DFT results

formula  symmetry  functional  E_form [eV/atom]
tetragonal LiCuAl2  P4/mmm  r²SCAN  -0.14